At the HISS level, the Pt(Si)-Ge(Si) associate in diamond cubic Si (spin state with total moment 1 μB for defect charge +1 and 0 μB for defect charge 0) (remark: the spin is unsure; the pair isn't bound at some charges; other motions may carry the capture; the carrier changes its orbital on the way; such barriers missed their lab check, and real ones can be far lower) shows a Marcus barrier for conduction-band electron capture by the +1 charge state of 0.73 eV.